DFT results

With r2SCAN+rVV10, against HSE06's band edges, we obtain for the point defect Sb_Te in HgNa2SiTe4 (I-42m) a depth ΔE of the deepest defect level from the closer of E_c and E_v of 0.38 eV, a donor ionization energy of 0.38 eV, an acceptor ionization energy of 0.70 eV, a classical capture barrier height in the configuration coordinate diagram of 0.13 eV and an E_peak of the acceptor emission of 0.39 eV.